Calculated properties

Q: What does SevenNet-l3i5 (machine-learned potential) give for AgCu₂SbS₄ (I4̄2m, tetragonal)?
A: The cell volume per atom is 21.4 Å³ per atom.

Task: estimate the DD-r2SCANH result for RbMgCl3 (Pm-3m) (+0.5% biaxial strain in the (110) plane).
Answer: computed energy gap 7.86 eV

Task: estimate the HSE06 result for ScGa3Se4Te2 (C2) (remark: doubtful: it includes the strain energy of another functional's geometry).
Answer: formation enthalpy -0.62 eV per atom

Task: estimate the PBEsol+U result for CdSiN₂ (I4̄2d, tetragonal) (at 15 GPa).
Answer: relative permittivity εr (electronic contribution, averaged over directions) 5.628, orientationally averaged refractive index in the long-wavelength limit 2.372 and ne − no -0.066

Q: What does TM give for TiTaNi2Si2 (Amm2)?
A: The computed energy gap is 0.00 eV.

Q: What does WC give for CdSc₂Ag (P4/mmm, tetragonal)?
A: The cell volume per atom is 20.0 Å³ per atom.

Q: What does PET-OMat-S+D3(BJ) (machine-learned potential) give for Sc₂InYN₄ (R3̄m, rhombohedral)?
A: The formation enthalpy is -1.48 eV per atom.

Task: estimate the BEEF-vdW result for TaWCSe₂ (P3m1, trigonal).
Answer: computed energy gap 0.00 eV